Q: What does PBEsol give for Mg-substituted polar orthorhombic HfO₂ with Mg on 3.12% of cation sites and 1.56% of the O sites vacant to compensate it (fully relaxed, one Hf₃₁MgO₆₃ SQS, uniform shift-across (SA) switching path through Pbcm, O passing through the cation planes) (remark: not checked against measurements)?
A: The switching barrier is 161.7 meV per formula unit, the energy of the reversed state relative to the start, with the dopants left in place is 0.0 meV per formula unit and the spontaneous polarization (half the charge switched along c) is 66.5 μC/cm².

Q: What does r2SCAN+rVV10 give for HCl adsorbed on bare monoclinic ZrO2(-111) (coverage 0.75 per nm², reacted: split into Cl (on Zr) and H (on O), 1 Cl-H bond opened)?
A: The shortest bond from adsorbate Cl to surface Zr is 2.59 Å and the shortest bond from adsorbate H to surface O is 0.96 Å.

Q: What does transition-state theory on ωB97M(2)//PBE0-D3(BJ) give for the gas-phase reaction Zn(NiPr2)2 → ZnH(NiPr2) + iPrN=CMe2 (remark: not checked against measurements)?
A: The log10 of the high-pressure rate constant in s⁻¹ (200 °C) is -6.2, the log10 of the high-pressure rate constant in s⁻¹ (300 °C) is -2.7 and the log10 of the high-pressure rate constant in s⁻¹ (400 °C) is -0.3.

Task: estimate the r2SCAN-D4//ωB97X-D3(BJ) result for gaseous ZnH(OtBu) (name: (tert-butoxo)hydridozinc) (remark: not checked against measurements).
Answer: vertical ionization energy 9.08 eV and adiabatic ionization energy 8.70 eV

Task: estimate the r2SCAN+rVV10 result for the band of the Si-H stretch of SiH bonded to three Si (one mode per cell) at the reacting site after the step PH3(g) → PH2* + H* (at two neighbouring top atoms (bare Si and bare Si)) on H-terminated Si(111) (apart from the reaction site) (in-plane cell area of 1.2 nm²) (remark: the product may have lower forms).
Answer: harmonic wavenumber 2150 cm-1, anharmonic wavenumber (Morse estimate) 2070 cm-1 and harmonic wavenumber with D in place of H 1546 cm-1

Task: estimate the ωB97X-D3(BJ) result for gaseous Nb(NtBu)Br2⁺ (singlet, cation of: dibromo(tert-butylimido)niobium).
Answer: Hirshfeld charge on the Nb atom 0.96 e, Hirshfeld charge on the tert-butylimido ligand 0.07 e and Hirshfeld charge on each Br atom -0.02 e

Q: What does harmonic transition-state theory on r2SCAN+rVV10//rev-vdW-DF2 give for the reaction Rh(cod)(Cp)* → Rh(cyclo[CH2CH2CHCHCH2CHCHCH])(Cp)* + H* on Rh(111) precovered with 5.1 O per nm² (1.57 nm² cell, cod: 1,5-cyclooctadiene) (remark: the same calculation in rev-vdW-DF2 missed its lab check on clean surfaces' barriers; the slab's lower magnetic state isn't used; may be too fast, as any rise to the separated fragments isn't counted)?
A: The log10 of the forward rate constant in s⁻¹ (200 °C) is 5.5, the log10 of the forward rate constant in s⁻¹ (300 °C) is 6.9 and the log10 of the forward rate constant in s⁻¹ (400 °C) is 7.9.

Q: What does scalar-relativistic r2SCAN give for a free pair of neutral fluorine and krypton atoms (lowest-energy electronic solution found, classical scattering integral over the repulsive part of the pair potential, F impact on Kr at rest, energy as E_lab) (remark: not checked against measurements)?
A: The nuclear stopping cross section (at 123 eV) is 100 eV Å², the nuclear stopping cross section (at 368 eV) is 182 eV Å², the nuclear stopping cross section (at 1227 eV) is 294 eV Å² and the nuclear stopping cross section (at 3680 eV) is 394 eV Å².